1. Cd$_2$MgO$_6$Zn$_3$ [P3m1, #156], (0001) plane strained biaxially by +1%: LDA volume 12.7 Å³/atom
2. MgO$_4$Sn$_3$ [P4mm, #99]: LDA volume 16.8 Å³/atom
3. ordered Sc$_{0.25}$Ga$_{0.5}$Al$_{0.25}$N [P4mm, #99]: PBE volume 10.0 Å³/atom
4. S$_2$Sn [I-42d, #122]: PBE+D3 volume 27.3 Å³/atom